{"compound": "amorphous SiO2 surface with an OH density of 4.1 nm⁻²", "system": "bis(cyclopentadienyl)dimethylhafnium adsorbed on a full inhibitor layer of trimethoxy(propyl)silane (bound by Si(nPr)(OMe)3 + H* → SiC5H13O2* + CH4O; 2.8 per nm²), at a gas pressure of 10 Pa, in a 1.45 nm² simulation cell", "method": "transition-state theory on optB88-vdW//r2SCAN+rVV10", "remark": "not checked against measurements; one patch of a glass that a learned potential made; the slab has a lower form; with estimated vibrations", "log10 of the equilibrium fractional coverage by the intact molecule at 250 °C, ignoring reactions": -6.8}
{"compound": "amorphous silicon oxycarbide with 9% C and no H (modelled as Si42C10O64)", "system": "reaction Si-O + HCl → Si-Cl + H-O of one molecule with one Si-O bond, at one 1.66 Å bond picked as typical, with the attacked Si bonded to 3 O and 1 C, and the leaving O to 2 Si at an angle of 129° to the bond", "method": "r2SCAN+rVV10", "remark": "this method missed its lab check on reaction energies; the glass is a bond-switching model", "ΔEr with respect to the isolated gas molecule and the empty glass host (exothermic if < 0) [eV]": 1.23}